{"compound": "K6CoSe4", "space_group": "P63mc", "method": "r2SCAN+rVV10 and HSE06", "ε_inf": 3.59, "lattice contribution to the static dielectric constant": 2.95, "refractive index": 1.89, "double refraction": 0.022, "electronic zero-frequency reflectivity R(0)": 0.095, "high-frequency polarizability α∞ [Å³ per formula unit]": 38.2}
{"compound": "glaserite-type K3YbV2O8", "method": "r2SCAN and HSE06", "ε_inf": 3.08, "refractive index": 1.75, "double refraction": 0.007, "electronic zero-frequency reflectivity R(0)": 0.075, "high-frequency polarizability α∞ [Å³ per formula unit]": 21.9, "maximum polar-mode LO frequency ωLO [cm^-1]": 1013}
{"compound": "K2HgO2", "space_group": "I4/mmm", "method": "r2SCAN meta-GGA", "ε_inf": 2.98, "lattice contribution to the static dielectric constant": 3.02, "refractive index": 1.73, "double refraction": 0.211, "electronic zero-frequency reflectivity R(0)": 0.071, "high-frequency polarizability α∞ [Å³ per formula unit]": 10.1}
{"compound": "MgCrO4", "space_group": "Cmcm", "method": "HSE06 hybrid DFT", "ε_inf": 3.34, "refractive index": 1.83, "double refraction": 0.086, "electronic zero-frequency reflectivity R(0)": 0.086, "high-frequency polarizability α∞ [Å³ per formula unit]": 7.57}
{"compound": "9R-BaRuO3", "space_group": "R-3m", "method": "PBEsol+U", "ε_inf": 17.7, "lattice contribution to the static dielectric constant": 35.9, "refractive index": 4.21, "double refraction": 3.163, "electronic zero-frequency reflectivity R(0)": 0.379, "high-frequency polarizability α∞ [Å³ per formula unit]": 13.6}
{"compound": "LaAgTa2O7", "space_group": "I-4m2", "method": "r2SCAN meta-GGA", "ε_inf": 4.34, "lattice contribution to the static dielectric constant": 31.7, "refractive index": 2.08, "double refraction": 0.028, "electronic zero-frequency reflectivity R(0)": 0.124, "high-frequency polarizability α∞ [Å³ per formula unit]": 20.4}
{"compound": "LiPr2(CN2)2F3", "space_group": "C2/c", "method": "HSE06 hybrid DFT", "ε_inf": 3.51, "refractive index": 1.87, "double refraction": 0.391, "electronic zero-frequency reflectivity R(0)": 0.092, "high-frequency polarizability α∞ [Å³ per formula unit]": 16.1}
{"compound": "CrOBr", "space_group": "Pmmn", "method": "HSE06 hybrid DFT", "ε_inf": 4.53, "refractive index": 2.13, "double refraction": 0.305, "electronic zero-frequency reflectivity R(0)": 0.130, "high-frequency polarizability α∞ [Å³ per formula unit]": 6.74}
{"compound": "ZnFeO(PO4)", "space_group": "Cc", "method": "r2SCAN+U and HSE06", "ε_inf": 3.56, "lattice contribution to the static dielectric constant": 12.5, "refractive index": 1.89, "double refraction": 0.241, "electronic zero-frequency reflectivity R(0)": 0.094, "high-frequency polarizability α∞ [Å³ per formula unit]": 10.2}
{"compound": "BaCa4Se5", "space_group": "C2/m", "method": "r2SCAN and r2SCAN+rVV10", "ε_inf": 5.09, "lattice contribution to the static dielectric constant": 6.56, "refractive index": 2.26, "double refraction": 0.008, "electronic zero-frequency reflectivity R(0)": 0.149, "high-frequency polarizability α∞ [Å³ per formula unit]": 38.3}
{"compound": "InMoO4", "space_group": "Cmmm", "method": "HSE06 hybrid DFT", "ε_inf": 5.26, "refractive index": 2.29, "double refraction": 0.377, "electronic zero-frequency reflectivity R(0)": 0.154, "high-frequency polarizability α∞ [Å³ per formula unit]": 10.1}
{"compound": "paraelectric LiNbO3", "method": "HSE06 hybrid DFT", "ε_inf": 5.22, "refractive index": 2.28, "double refraction": 0.095, "electronic zero-frequency reflectivity R(0)": 0.153, "high-frequency polarizability α∞ [Å³ per formula unit]": 7.41, "observed": "LiNbO3 (R3c): electronic permittivity = 4.5 (single crystal, at 1060 nm, square of refractive index at 1.06 um), refractive index = 2.2 (at 1550 nm), size of the birefringence = 0.0898 (single crystal, at 650 nm)"}
{"compound": "jalpaite Ag3CuS2", "method": "r2SCAN meta-GGA", "remark": "has imaginary modes", "ε_inf": 9.86, "refractive index": 3.14, "double refraction": 0.011, "electronic zero-frequency reflectivity R(0)": 0.267, "high-frequency polarizability α∞ [Å³ per formula unit]": 19.6, "maximum polar-mode LO frequency ωLO [cm^-1]": 380}
{"compound": "perovskite SmTiO3", "method": "HSE06 hybrid DFT", "ε_inf": 4.92, "refractive index": 2.22, "double refraction": 0.055, "electronic zero-frequency reflectivity R(0)": 0.143, "high-frequency polarizability α∞ [Å³ per formula unit]": 8.15}
{"compound": "MgFeTi4O10", "space_group": "Amm2", "method": "HSE06 hybrid DFT", "ε_inf": 4.67, "refractive index": 2.16, "double refraction": 0.081, "electronic zero-frequency reflectivity R(0)": 0.135, "high-frequency polarizability α∞ [Å³ per formula unit]": 24.2}
{"compound": "Mg(HSeO3)2·4H2O", "space_group": "C2/c", "method": "r2SCAN and r2SCAN+rVV10", "ε_inf": 2.44, "lattice contribution to the static dielectric constant": 2.44, "refractive index": 1.56, "double refraction": 0.053, "electronic zero-frequency reflectivity R(0)": 0.048, "high-frequency polarizability α∞ [Å³ per formula unit]": 18.3}